Calculated properties

## HfSiO4 [I41/amd], La on Hf's site next to interstitial H, charge +1, spin 1/2, about C1 symmetry, nucleus: O with 1 Si at 1.60 Å, 1 Hf at 2.12 Å and 1 La at 2.40 Å, 2.41 Å from the atom with the most spin
HSE06 results
remark: the defect's images may have set the spin's place
net p spin on the atom (in its PAW sphere): 0.073 electrons

## beta-Ga2O3 [C2/m], N on O's site next to Zn on Ga's site, charge +3, spin 1/2, on the Ga site with 4 O at a mean 1.84 Å and the O site with 3 Ga at a mean 1.91 Å, about Cs symmetry, nucleus: N with 2 O at 1.36 Å, part of the defect and with the most spin
HSE06 results
net p spin on the atom (in its PAW sphere): 0.483 electrons

## alpha-quartz germanium dioxide, fluorine substitutional on oxygen next to a germanium vacancy (FO–VGe), charge 0, spin 1/2, about C1 symmetry, nucleus: O with 1 O at 1.45 Å and 1 Ge at 1.81 Å, part of the defect, 2.86 Å from the atom with the most spin
HSE06 results
net p spin on the atom (in its PAW sphere): 0.012 electrons

## bixbyite indium oxide [No. 206], nitrogen substitutional on oxygen next to a zinc substitutional on indium (NO–ZnIn), charge -1, spin 1/2, on the In site with 6 O at a mean 2.19 Å, about C1 symmetry, nucleus: O with 1 Zn at 2.07 Å and 3 In at 2.18 to 2.24 Å, 2.92 Å from the atom with the most spin
HSE06 results
net p spin on the atom (in its PAW sphere): 0.022 electrons

## α-Al2O3 [R-3c], Ca on Al's site next to Ge on Al's site, charge -1, spin 1/2, about C3 symmetry, nucleus: O with 3 Al at 1.82 to 1.94 Å and 1 Ge at 2.05 Å, 2.05 Å from the atom with the most spin, mean of 3 alike
HSE06 results
remark: this charge is never the stable one
net p spin on the atom (in its PAW sphere): 0.088 electrons

## baddeleyite-type hafnium oxide, vanadium substitutional on hafnium, charge -2, spin 3/2, about C1 symmetry, nucleus: O with 3 Hf at 2.07 to 2.12 Å, 2.67 Å from the atom with the most spin
HSE06 results
net p spin on the atom (in its PAW sphere): 0.012 electrons

## monoclinic zirconia [No. 14], fluorine substitutional on oxygen next to a nitrogen substitutional on oxygen (FO–NO), charge +1, spin 1/2, on the O site with 3 Zr at a mean 2.09 Å and the O site with 3 Zr at a mean 2.09 Å, about C1 symmetry, nucleus: O with 3 Zr at 2.05 to 2.19 Å, 2.8 Å from the atom with the most spin
HSE06 results
remark: this charge is never the stable one
net p spin on the atom (in its PAW sphere): 0.025 electrons

## ordered Hf0.5Zr0.5O2 [No. 7], silicon substitutional on hafnium next to a silicon substitutional on hafnium (SiHf–SiHf), polar orthorhombic phase, Hf and Zr in alternate (001) planes, charge +1, spin 1/2, about C1 symmetry, nucleus: O with 1 Si at 1.81 Å and 2 Zr at 2.33 to 2.66 Å, with the most spin
HSE06 results
remark: a lower, rearranged state exists
net p spin on the atom (in its PAW sphere): 0.604 electrons

## α-quartz silica, silver substitutional on silicon (AgSi), charge +1, spin 1, about C1 symmetry, nucleus: O with 1 Si at 1.70 Å and 1 Ag at 2.23 Å, 2.94 Å from the atom with the most spin
HSE06 results
remark: a lower, rearranged state exists; may be spin-contaminated
net p spin on the atom (in its PAW sphere): 0.715 electrons

## h-BN [P63/mmc], O on N's site next to O on N's site, at the measured lattice, charge +1, spin 1/2, about Cs symmetry, nucleus: N with 3 B at 1.44 to 1.46 Å, 1.46 Å from the atom with the most spin
HSE06 results
net p spin on the atom (in its PAW sphere): 0.012 electrons

## aluminum nitride, titanium substitutional on aluminum next to a zinc substitutional on aluminum (TiAl–ZnAl), charge +1, spin 1/2, about Cs symmetry, nucleus: N with 4 Al at 1.89 to 1.90 Å, 2.93 Å from the atom with the most spin
HSE06 results
net p spin on the atom (in its PAW sphere): 0.036 electrons

## rutile TiO2 [P42/mnm], F on O's site next to Mg on Ti's site, charge 0, spin 1/2, about C1 symmetry, nucleus: O with 1 Mg at 2.06 Å and 2 Ti at 2.06 to 2.11 Å, with the most spin
HSE06 results
remark: this charge is never the stable one
net p spin on the atom (in its PAW sphere): 0.702 electrons

## gallium nitride, aluminum substitutional on gallium next to a manganese substitutional on gallium (AlGa–MnGa), charge -1, spin 5/2, about C1 symmetry, nucleus: N with 3 Ga at 1.90 to 1.91 Å and 1 Mn at 2.08 Å, 2.08 Å from the atom with the most spin
HSE06 results
net p spin on the atom (in its PAW sphere): 0.015 electrons

## cubic yttrium oxide, aluminum substitutional on yttrium (AlY), charge -1, spin 1/2, on the Y site with 6 O at a mean 2.28 Å, about C1 symmetry, nucleus: O with 4 Y at 2.22 to 2.31 Å, 4.2 Å from the atom with the most spin
HSE06 results
net p spin on the atom (in its PAW sphere): 0.013 electrons

## orthorhombic disilicon dinitride oxide [No. 36], cobalt substitutional on silicon (CoSi), charge -1, spin 2, about C1 symmetry, nucleus: N with 2 Si at 1.68 Å and 1 Co at 1.88 Å, 1.88 Å from the atom with the most spin
HSE06 results
net p spin on the atom (in its PAW sphere): 0.125 electrons

## tetragonal rutile tin dioxide, cobalt substitutional on tin (CoSn), charge +1, spin 1, about C2v symmetry, nucleus: O with 1 Co at 1.99 Å and 2 Sn at 2.28 Å, 1.99 Å from the atom with the most spin
HSE06 results
remark: the ground state is unsure
net p spin on the atom (in its PAW sphere): 0.693 electrons

## magnesium oxide, sodium substitutional on magnesium next to a sodium substitutional on magnesium (NaMg–NaMg), charge -1, spin 1/2, about C2v symmetry, nucleus: O with 4 Mg at 2.00 to 2.07 Å and 2 Na at 2.21 Å, 3.37 Å from the atom with the most spin
HSE06 results
remark: HSE06, which gave the structure, may spread the hole too far
net p spin on the atom (in its PAW sphere): 0.025 electrons